According to r2SCAN, Be2LiPd (space group Fm-3m) has an atomic volume of 11 Å³ per atom.